First-principles data

| compound | case | method | remark | thermodynamic threshold (T = 0 K) [eV] |
|---|---|---|---|---|
| gas-phase dissociative ionization e⁻ + AuMe(PMe3) → AuMe + PMe3⁺ + 2 e⁻ | - | r²SCAN-D4//ωB97X-D3(BJ) | not checked against measurements | 9.60 |
| electron-induced cleavage of a free TeCl(NCO) molecule into neutral TeCl, the NCO⁺ fragment ion and 2 outgoing electrons | - | CCSD(T)//ωB97X-D3(BJ) | not checked against measurements | 14.19 |
| gas-phase dissociative electron attachment e⁻ + GeMe2(iPr) → GeMe(iPr)⁻ + CH3 | - | ωB97M-V//ωB97X-D3(BJ) | not checked against measurements | 1.46 |
| the gas-phase ion-pair formation e⁻ + TaCl4(NC4H8) → TaCl4⁻ + NC4H8⁺ (rearranged) + e⁻ | ligand: pyrrolidino | ωB97M-V//ωB97X-D3(BJ) | not checked against measurements; a ground state's spin is unsure | 6.51 |
| electron-induced cleavage of a free SnCl2(AsH3) molecule into neutral SnCl2, the AsH3⁺ fragment ion and 2 outgoing electrons | - | CCSD(T)//ωB97X-D3(BJ) | not checked against measurements | 10.00 |
| gas-phase dissociative electron attachment e⁻ + TaF5(SMe2) → TaF4(SMe2)⁻ (as loosely held pieces) + F | - | ωB97M-V//ωB97X-D3(BJ) | not checked against measurements | 4.70 |
| gas-phase ion-pair formation e⁻ + MoCp(OMe) → MoCp⁺ + OCH3⁻ + e⁻ | - | PBE0-D3(BJ)//ωB97X-D3(BJ) | not checked against measurements | 9.15 |
| gas-phase dissociative electron attachment e⁻ + Rh(NMe2)2 → Rh(NMe2)⁻ + NMe2 | - | r²SCAN-D4//ωB97X-D3(BJ) | not checked against measurements | 1.97 |
| gas-phase EI fragmentation PH2I + e⁻ → [PH2]⁺ + I + 2e⁻ | - | B2GP-PLYP-D3(BJ)//ωB97X-D3(BJ) | not checked against measurements | 11.87 |
| Cl⁻ + CrCl2⁺ ion-pair channel of gas-phase CrCl3 under electron impact | - | r²SCAN-D4//ωB97X-D3(BJ) | not checked against measurements | 9.05 |
| gas-phase EI fragmentation SiF4(NH3) + e⁻ → [SiF3(NH3)]⁺ + F + 2e⁻ | - | PBE0-D3(BJ)//ωB97X-D3(BJ) | not checked against measurements | 12.19 |
| gas-phase dissociative ionization e⁻ + Hf(NMe2)2(NEtMe) → Hf(NMe2)2 + NEtMe⁺ (rearranged) + 2 e⁻ | - | B2GP-PLYP-D3(BJ)//ωB97X-D3(BJ) | not checked against measurements | 8.95 |
| dissociative ionization of gaseous In(OAc) by electron impact yielding In⁺ + OAc + 2 e⁻ | - | ωB97M-V//ωB97X-D3(BJ) | not checked against measurements | 10.18 |
| gas-phase dissociative electron attachment e⁻ + Mg(tBu)Cl → Mg(tBu)⁻ + Cl | - | r²SCAN-D4//ωB97X-D3(BJ) | not checked against measurements | 3.83 |
| process SbFBr2(g) + e⁻ → SbBr2(g) + F⁺(g) + 2e⁻ | - | CCSD(T)//ωB97X-D3(BJ) | not checked against measurements | 21.92 |
| the gas-phase dissociative electron attachment e⁻ + SbHBr2 → SbHBr⁻ + Br | - | CCSD(T)//ωB97X-D3(BJ) | not checked against measurements | 0.96 |
| the gas-phase dissociative ionization e⁻ + NI → N⁺ + I + 2 e⁻ | - | CCSD(T)//ωB97X-D3(BJ) | not checked against measurements | 16.03 |
| gas-phase dissociative electron attachment e⁻ + ZrCpH → ZrH⁻ + Cp | - | r²SCAN-D4//ωB97X-D3(BJ) | not checked against measurements | 3.85 |
| the gas-phase dissociative electron attachment e⁻ + MoO(acac) → MoO + acac⁻ | acac: acetylacetonato | PBE0-D3(BJ)//ωB97X-D3(BJ) | not checked against measurements; a ground state's spin is unsure | 2.30 |
| gas-phase EI fragmentation IrO3 + e⁻ → [IrO2]⁺ + O + 2e⁻ | - | CCSD(T)//ωB97X-D3(BJ) | not checked against measurements; spin-contaminated | 14.51 |
| electron-induced cleavage of a free Ge(NH2)2 molecule into neutral Ge(NH2), the NH2⁺ fragment ion and 2 outgoing electrons | - | CCSD(T)//ωB97X-D3(BJ) | not checked against measurements | 14.73 |
| gas-phase dissociative electron attachment e⁻ + PMe2(OtBu) → PMe(OtBu) + CH3⁻ | - | B2GP-PLYP-D3(BJ)//ωB97X-D3(BJ) | not checked against measurements | 2.98 |
| the gas-phase dissociative electron attachment e⁻ + Al(allyl)2 → Al(allyl) + allyl⁻ | - | r²SCAN-D4//ωB97X-D3(BJ) | not checked against measurements | 0.92 |
| the gas-phase dissociative ionization e⁻ + SiMe(NC4H8) → Si(NC4H8) + CH3⁺ + 2 e⁻ | ligand: pyrrolidino | CCSD(T)//ωB97X-D3(BJ) | not checked against measurements | 12.88 |
| gas-phase dissociative electron attachment e⁻ + Se(NHMe)2 → Se(NHMe) + NHMe⁻ | - | r²SCAN-D4//ωB97X-D3(BJ) | not checked against measurements | 1.63 |
| gas-phase ion-pair formation e⁻ + BMe2(NCO) → BMe(NCO)⁺ + CH3⁻ + e⁻ | - | B2GP-PLYP-D3(BJ)//ωB97X-D3(BJ) | not checked against measurements | 10.54 |
| the gas-phase dissociative ionization e⁻ + InH(NEt2) → InH⁺ + NEt2 + 2 e⁻ | - | CCSD(T)//ωB97X-D3(BJ) | not checked against measurements | 9.14 |
| gas-phase dissociative electron attachment e⁻ + SiMe3(SH) → SiMe2(SH) + CH3⁻ | - | PBE0-D3(BJ)//ωB97X-D3(BJ) | not checked against measurements | 3.79 |
| H⁻ + Ir(CO)3⁺ ion-pair channel of gas-phase IrH(CO)3 under electron impact | - | r²SCAN-D4//ωB97X-D3(BJ) | not checked against measurements | 10.52 |
| gas-phase dissociative ionization e⁻ + InH(OMe)2 → InH(OMe) + OCH3⁺ (rearranged) + 2 e⁻ | - | ωB97M-V//ωB97X-D3(BJ) | not checked against measurements | 10.27 |
| gas-phase dissociative ionization e⁻ + Fe(C4H6)(CO) → Fe(CO)⁺ + 1,3-C4H6 + 2 e⁻ | ligand: butadiene | ωB97M-V//ωB97X-D3(BJ) | not checked against measurements; spin-contaminated | 8.63 |
| gas-phase ion-pair formation e⁻ + GaBr3(SMe2) → GaBr2(SMe2)⁺ + Br⁻ + e⁻ | - | PBE0-D3(BJ)//ωB97X-D3(BJ) | not checked against measurements | 6.84 |